α-cristobalite SiO2(101) with 4.9 single silanols per nm², etch step (*O)3Si(CH3) + HF(g) + H2O(g) → (*O)3SiF + CH4(g) + H2O(g) (HF replacing CH3, with H2O as the proton's relay), 1.63 nm² cell by HSE06-D3(BJ)//r2SCAN+rVV10 => theoretical gap of the thin slab with its surface states (before the step) 7.57 eV, highest occupied level of the slab (before the step, relative to vacuum) -8.83 eV, lowest unoccupied level of the slab (before the step, relative to vacuum) -1.27 eV
monoclinic HfO2 (P21/c), interstitial Mg, charge +2, no free-carrier scattering, 1e20 defects/cm³, averaged over directions by HSE06 (partly with r2SCAN force constants) + T-matrix and Boltzmann transport (remark: the same calculation in r2SCAN missed its lab check on dopants that give free carriers; the defect's scattering is probably a little low; the host's anharmonic force constants fit less well than usual) => lattice thermal conductivity at 300 K (with only the defect's force-constant change, as if it had no mass) 10.8 W/(m K)
tetragonal (P42/nmc) HfO2 with Sc on 6.25% of the cation sites and compensating vacancies on 1.56% of the O sites, clamped to the polar phase's (111) plane at -3% biaxial strain, in its own lowest orientation, one quasi-random Hf30Sc2O63 cell by DFT-PBEsol (remark: the same calculation in r2SCAN+rVV10 missed its lab check; the tetragonal cell is distorted, and is tetragonal only on average) => energy relative to the polar Pca21 film -35.1 meV per formula unit
diamond cubic Si (Fd-3m), Mo on Si's site, charge -1, 1 unpaired electron, no free-carrier scattering, 1e20 defects/cm³, 300 K, relaxation-time approximation by r2SCAN + T-matrix and Boltzmann transport (remark: this method missed its lab check on dopants that give free carriers; leaves out scattering by the defect's spin or reorientation; sensitive to a small gap between the defect's levels) => phonon frequency (below which 50% of the heat is carried) 1.5 THz, phonon mean free path (below which 50% of the heat is carried) 1200 nm
tetragonal P4mm PbTiO3(001) slab between two Co-terminated CoAl(001) contacts held at the same potential, 16 cation planes thick, ending in TiO2 below and PbO above, CsCl-type CoAl strained to fit the film, abrupt single-domain model, polarized away from the top interface, at the interface that the polarization points toward by r2SCAN+rVV10 (remark: not checked against measurements) => distance from the film's outermost cations to the electrode's first plane 1.69 Å, buckling of the electrode's first plane 0.00 Å, Bader charge of the nearer half of the electrode 0.46 e/nm², mean Bader charge of the film's outermost O -1.22 e, greatest height of the film's O beyond its outermost cations -0.22 Å
Te-site-doped CdTe (F-43m) with 9.0×10²⁰ As atoms per cm³ (6.25% of that sublattice), non-SOC calculation, ordered array of charge-neutral dopants, undoped r2SCAN+rVV10 cell parameters by DFT (r2SCAN) (remark: not checked against measurements) => Fermi level below the valence band edge (undoped host with as many holes in rigid bands) 0.198 eV, density of states at the Fermi level (undoped host with as many holes in rigid bands) 7.1e+21 per eV per cm³
amorphous Ga-Zn-O with Ga:Zn = 1:5, O atom (bonded to 1 Ga and 2 Zn; 2.75 Å from the defect) at interstitial H (charge -1; as a hydroxyl; nearest metals Zn at 2.4 Å, Ga at 2.4 Å, Zn at 2.5 Å, Zn at 2.7 Å and Zn at 2.7 Å) by DFT (r2SCAN) (remark: not checked against measurements; a learned potential made the glass; metals trap two of the electrons, and in HSE06 such forms are almost never as stable as charge +1; includes a lasting rearrangement of the glass; without the cell's charged background, about 0.2 eV higher per unit of positive charge; with the core hole its sign may differ) => initial-state O 1s binding-energy shift (relative to its element's mean in the defect-free film) -0.18 eV, initial-state O 1s binding-energy shift (relative to the same atom without the defect) -0.05 eV
hydroxylated α-Al2O3(1-102), with 4.1 terminal OH and 4.1 bridging OH per nm², surface Al atom (bonded to 6 O; 1.7 Å below the adsorbate-free surface's top heavy atom) beside reacted HCl (split into Cl (on Al) and H (on O)), coverage 0.82 per nm² by r2SCAN on r2SCAN+rVV10 geometries (remark: other products may be lower) => Bader charge of Al (ground state) 2.51 e, Bader charge of Al (with the core hole, counting its charge) 2.97 e